Calculated properties

Compound, Space group, Theory, Result
YHfIn6, P4/mmm, DFT-r2SCAN, 4d orbital population per Y atom (occupied states) 2.4; band center ε_4d − EF of occupied Y states -2.44 eV; 5d orbital population per Hf atom (occupied states) 3.2; band center ε_5d − EF of occupied Hf states -2.33 eV; 5s orbital population per In atom (occupied states) 1.1; band center ε_5s − EF of occupied In states -5.81 eV
tetragonal La2Ni4As3P, "P-4m2, no. 115", DFT-r2SCAN, 4s orbital population per As atom (occupied states) 1.5; band center ε_4s − EF of occupied As states -11.70 eV; 4p orbital population per As atom (occupied states) 3.7; band center ε_4p − EF of occupied As states -4.05 eV; 3p orbital population per P atom (occupied states) 3.6; band center ε_3p − EF of occupied P states -4.24 eV
UFe4Al8, I4/mmm, DFT-r2SCAN, 6d orbital population per U atom (occupied states) 3.2; band center ε_6d − EF of occupied U states -2.93 eV; 5f orbital population per U atom (occupied states) 2.9; band center ε_5f − EF of occupied U states -0.59 eV; 3d orbital population per Fe atom (occupied states) 6.9; band center ε_3d − EF of occupied Fe states -2.26 eV
C13H12BF2N3, P-1, r²SCAN+rVV10, 2p orbital population per N atom (occupied states) 3.2; barycentre of the filled part of the N 2p band referenced to the valence band edge Ev -5.60 eV; 2p orbital population per F atom (occupied states) 5.5; barycentre of the filled part of the F 2p band referenced to the valence band edge Ev -5.39 eV